Task: estimate the PBEsol result for MnB2 in P6/mmm (on the lattice of NbB2).
Answer: calculated Eg 0.00 eV
As measured, unstrained MnB2 (P6/mmm) has a band gap of 0 eV (a metal, no gap).